Task: estimate the r2SCAN+rVV10 result for NbSe2Cl2 in P-1, triclinic.
Answer: frequency of the lowest-lying optic mode at the zone centre 72 cm^-1 and max. Gamma-point phonon frequency (incl. LO/TO splitting) 355 cm^-1

Q: What does DFT-PBEsol give for Sr3Tl13 in Im-3m?
A: The ΔE_f is -0.21 eV atom⁻¹.

Q: What does DFT-PBEsol give for Mg4Hg3P2 in P-3m1?
A: The computed energy gap is 0.00 eV.

Task: estimate the r2SCAN+rVV10 result for NaBaP in P4/nmm, tetragonal.
Answer: frequency of the lowest-lying optic mode at the zone centre 70 cm^-1, max. Gamma-point phonon frequency (incl. LO/TO splitting) 267 cm^-1 and average frequency of the IR-active modes 124 cm^-1